Simulation summary

Fe2S3N (Cc) by PET-OMat-S (machine-learned potential) -> polycrystalline transverse sound velocity 4.795 km s⁻¹, elastic Debye temperature θD 689.8 K
intermetallic Ni2Au3CuSn6 (P-31c) by MACE-MPA-0 (machine-learned potential) -> polycrystalline transverse sound velocity 1.731 km s⁻¹, elastic Debye temperature θD 210.7 K